Calculated properties

At the transition-state theory on r2SCAN+rVV10 level, the reaction HfCl4 → HfCl3* + Cl* (opening one of the surface's Si-O bonds) on Cl-terminated α-cristobalite SiO2(101) (4.9 Cl/nm²) (1.63 nm² periodic slab, gas held at 10 Pa) (remark: this method missed its lab check on sticking probabilities; the product can fall back, so it assumes a further step that takes 1 s) shows a log10 of net reaction events per site per second at 150 °C, disregarding competing reactions of -32.3, a log10 of net reaction events per site per second at 250 °C, disregarding competing reactions of -28.6, a log10 of net reaction events per site per second at 350 °C, disregarding competing reactions of -26.1 and a log10 of net reaction events per site per second at 450 °C, disregarding competing reactions of -24.3.